DFT results

Q: What does DFT-PBEsol give for Co3V [P63/mmc] (-3% (0001) biaxial strain)?
A: The strain energy is 40.35 meV/atom and the ⟨σ∥⟩ (tension positive) is -22.18 GPa.